Simulation summary

Crystal	Space group	Case	Theory	Remark	Result	experiment
Ti3TaAl2N2	P3m1	-	PET-MAD-S 1.6 (machine-learned potential)	-	lowest optical phonon at the zone centre (negative if imaginary) 88.09 cm⁻¹	-
FeCd2Ag	P4/mmm	-	HSE12s	doubtful	lowest optical phonon at the zone centre (negative if imaginary) 70.88 cm⁻¹	-
platinum boride (PtB)	P6_3/mmc	-	PET-OMat-S (machine-learned potential)	-	lowest optical phonon at the zone centre (negative if imaginary) 115.5 cm⁻¹	-
Li3H3I2ClBr3	Cm	-0.5% biaxial strain in the (001) plane	r²SCAN	-	lowest optical phonon at the zone centre (negative if imaginary) 29.37 cm⁻¹; mean electronic relative permittivity 2.823; long-wavelength refractive index (mean over directions) 1.680	-
Sc4PAsBiSb	P2/m	-	r²SCAN	-	lowest optical phonon at the zone centre (negative if imaginary) 80.04 cm⁻¹	-
magnesium aluminum oxide (MgAl2O4)	Imma	-	r²SCAN	-	lowest optical phonon at the zone centre (negative if imaginary) 237.7 cm⁻¹; mean lattice thermal conductivity at 300 K 47.49 W/(m K); mean lattice thermal conductivity at 300 K with a single isotope of each element 48.38 W/(m K)	MgAl2O4 (spinel, Fd-3m): thermal conductivity = 0.15 W/(cm K) (single crystal, 298 K)
Zr2AuAg	Pmmm	-	GGA-PBEsol	-	lowest optical phonon at the zone centre (negative if imaginary) 86.74 cm⁻¹; electron-phonon coupling constant λ 0.732; electrons' mean free path at 300 K 3.655 nm	-
ordered Sc0.2In0.6Al0.2N	R3m	+1% uniaxial strain along [1-100]	GGA-PBEsol	-	lowest optical phonon at the zone centre (negative if imaginary) 53.38 cm⁻¹	-
Ba-Zn-La compound BaZn4La	F-43m	-	PET-OMat-S (machine-learned potential)	-	lowest optical phonon at the zone centre (negative if imaginary) 72.90 cm⁻¹	-
AuIn3As2Te2	P-4m2	-	r²SCAN	-	lowest optical phonon at the zone centre (negative if imaginary) 15.73 cm⁻¹	-
MoSi2-type Au2Al	I4/mmm	+1% biaxial strain in the (110) plane	PET-OMAD-S (machine-learned potential)	-	lowest optical phonon at the zone centre (negative if imaginary) 77.75 cm⁻¹	-
magnesium zinc oxide (Mg3Zn4O7)	R3m	+1% biaxial strain in the (0001) plane	GGA-PBEsol	-	lowest optical phonon at the zone centre (negative if imaginary) 46.98 cm⁻¹	-
L12 TaRh3	Pm-3m	-2.4% uniaxial strain along [001]	PET-OMAD-S (machine-learned potential)	-	lowest optical phonon at the zone centre (negative if imaginary) 134.2 cm⁻¹	-
Li2TeIBr5	Cm	-1% uniaxial strain along [100]	PET-OMat-S+D3(BJ) (machine-learned potential)	-	lowest optical phonon at the zone centre (negative if imaginary) 57.06 cm⁻¹	-
CuGeP2	I-42d	+1% biaxial strain in the (001) plane	HSE	-	lowest optical phonon at the zone centre (negative if imaginary) 99.22 cm⁻¹	-
CsAuS2	P4/mbm	-	PET-MAD-S 1.6+D3(BJ) (machine-learned potential)	-	lowest optical phonon at the zone centre (negative if imaginary) 24.22 cm⁻¹; mean lattice thermal conductivity at 300 K 4.592 W/(m K); lattice thermal conductivity across the c axis at 300 K 1.381 W/(m K); lattice thermal conductivity along the c axis at 300 K 11.01 W/(m K); mean lattice thermal conductivity at 300 K with a single isotope of each element 4.605 W/(m K)	-
antiperovskite Ba3SnO	Pm-3m	-	GGA-PBEsol	-	lowest optical phonon at the zone centre (negative if imaginary) 40.28 cm⁻¹	-
ordered CdS0.25Te0.75	Amm2	-	GGA-PBEsol	-	lowest optical phonon at the zone centre (negative if imaginary) 27.24 cm⁻¹	-
calcium indium iron fluoride (CaInFeF6)	P3m1	-	HSE	-	lowest optical phonon at the zone centre (negative if imaginary) -116.7 cm⁻¹	-
2H-AlN	-	-2.4% biaxial strain in the (10-10) plane	r²SCAN	-	lowest optical phonon at the zone centre (negative if imaginary) 249.2 cm⁻¹; mean lattice thermal conductivity at 300 K 393.8 W/(m K); lattice thermal conductivity across the c axis at 300 K 402.9 W/(m K); lattice thermal conductivity along the c axis at 300 K 375.7 W/(m K); mean lattice thermal conductivity at 300 K with a single isotope of each element 394.3 W/(m K)	unstrained AlN (2H, P63mc): thermal conductivity = 2.85 W/(cm K), or 285 W/(m K); unstrained AlN (P63mc): thermal conductivity = 170 W/(m K) (packaging material); unstrained AlN (hexagonal, P63mc): thermal conductivity = 285 W/(m K)
ordered Sn0.25Ge0.125Si0.625	Pm	-	r²SCAN	-	lowest optical phonon at the zone centre (negative if imaginary) 54.09 cm⁻¹	-
monoclinic Ga2S3	-	-	r²SCAN	-	lowest optical phonon at the zone centre (negative if imaginary) 73.88 cm⁻¹; mean electronic relative permittivity 5.461; long-wavelength refractive index (mean over directions) 2.337	Ga2S3 (γ, F-43m): electronic permittivity = 5.8 (298 K, infrared reflectivity)
TaRu3	P63/mmc	-	GGA-PBEsol	-	lowest optical phonon at the zone centre (negative if imaginary) 50.44 cm⁻¹	-
magnesium bismuth oxide (MgBi2O6)	P4_2/mnm	+1% biaxial strain in the (001) plane, other dimensions held	GGA-PBEsol	-	lowest optical phonon at the zone centre (negative if imaginary) 65.17 cm⁻¹	-